## Cu2PO4 (I-42m)
vdW-DF3-opt2 results
D_calc: 4.45 g/cm³
Fermi-level density of states: 0.297 per eV per atom

## Bi2VO5 (Cmc21)
r2SCAN+U+rVV10 results
E_f: -1.68 eV/atom

## LiMnCrO4 (Imma)
r2SCAN+U results
maximum local magnetic moment: 2.67 Bohr magnetons
magnetic polarization J: 0.00 T
energy by which FM order is favored over the best competing order: -4 meV per magnetic atom

## CoVO4 (C2)
r2SCAN+U results
D_calc: 3.01 g/cm³
E_compound − E_competing phases: 105 meV/atom

## (C2N2)(Cl2) (Immm)
r2SCAN+D4 results
computed minimum direct band gap: 3.24 eV

## ZrVP (Pnma)
PBEsol results
magnetic moment per atom: 0.00 μB/atom

## La4C2Cl5 (P2/m)
r2SCAN+rVV10 results
computed band gap E_g: 0.00 eV

## PbBiFeTiO6 (Imm2)
r2SCAN+U results
maximum local magnetic moment: 3.76 Bohr magnetons
magnetic polarization J: 0.00 T
energy by which FM order is favored over the best competing order: -13 meV per magnetic atom

## TiCoH5 (P4/mmm)
r2SCAN results
mean atomic volume: 5.7 Å3/atom

## YPtGa (Pnma)
r2SCAN results
bulk modulus B_0: 122 GPa

## NaMnCl4 (P21/c)
r2SCAN+U results
mean atomic volume: 24.1 Å3/atom

## Ca9Ag5Si4 (P4/mmm)
r2SCAN results
magnetic moment per atom: 0.00 μB/atom